DFT-PBE run on GaGe₂S₅Sb, isolated sheet (remark: doubtful) finished: E_vac − E_CBM = 5.00 eV
PBE+D4 run on BrCl₃Cs₂Rb₂ (No. 99), (100) in-plane biaxial strain of +1.6%, no out-of-plane cell relaxation finished: strain energy per atom = 2.090 meV/atom, average in-plane normal stress (+ tensile, − compressive) = 0.558 GPa
SevenNet-l3i5 (machine-learned potential) run on Ni₂PdSn (No. 225) finished: lowest optical phonon frequency at Γ (imaginary shown as negative) = 132.4 cm^-1
rVV10 run on AlI₆Ti (No. 146) finished: ΔHf = -1.06 eV/atom